Simulation summary

a-MoO3 surface (4.1 OH nm⁻²) representing the native oxide of molybdenum, reaction O-H* + MoCp2H2 → O-MoH(C5H5)2* + H2 (MoCp2H2 = bis(cyclopentadienyl)dihydridomolybdenum), 1.46 nm² cell by optB88-vdW//r²SCAN+rVV10 (remark: not checked against measurements; one patch of a glass that a learned potential made) → overall reaction energy, separated reactants to separated products -1.54 eV
interstitial N at the coincidence interface of Al3Sc(111) with two sheets of graphene, one solute atom per 0.87 nm², matched at 3:16 surface cells, rotated by 30°, graphene strained by 1.8% and 1.8% by RPBE+D4 (remark: the same calculation in r2SCAN missed its lab check; an idealized interface, with no sites tried inside the graphene) → solute-induced change in the work of separation per solute atom in the Rice-Wang model, solute on the Al3Sc side after fracture (negative = embrittling) 0.00 eV